{"formula": "Ba3Bi2SSr", "sg": "Immm", "xc": "AM05", "heat of formation [eV atom⁻¹]": -1.31}
{"formula": "SnAs", "sg": "I4mm", "case": "(100) surface, 9.9 Å film", "xc": "WC", "WF [eV]": 4.66}
{"formula": "ordered K0.5Na0.5C", "sg": "Pnma", "case": "Sr_{K} center, on 1 of 8 sublattice sites", "xc": "GGA-PBEsol", "energy of substitution [eV]": 0.42}
{"formula": "CuAsTe3", "sg": "Cmc21", "case": "(010) surface, 9.3 Å film", "xc": "optPBE-vdW", "remark": "doubtful: it includes the strain energy of another functional's geometry", "surface energy [J/m2]": 0.27}
{"formula": "ordered Cd0.2Zn0.8S", "sg": "Imm2", "case": "(100) surface, 5.8 Å thick film", "xc": "r2SCAN+D3(BJ)", "conduction band minimum below the vacuum level [eV]": 3.48}
{"formula": "beta-BiFeO3", "sg": "Pnma", "xc": "HSE", "remark": "not the ground state", "unit-cell edge length a [Å]": 5.673, "cell length b [Å]": 7.799, "unit cell dimension c [Å]": 5.425, "calculated density [g/cm3]": 8.656, "average nearest-neighbour interatomic distance [Å]": 2.082, "shortest interatomic distance [Å]": 2.031, "expt.": "BiFeO3 (rhombohedral R3c): density 8.33 g/cm³ (powder, X-ray density, XRD Rietveld)"}
{"formula": "AgCuGa2V4", "sg": "Pm", "xc": "r2SCAN+D3(BJ)", "average volume per atom [Å3/atom]": 13.7}
{"formula": "Cd6SSe5", "sg": "Cmmm", "case": "H_{i}^× center, calculated in a cell of 24 atoms", "xc": "r²SCAN", "max. displacement of host atoms [Å]": 0.381}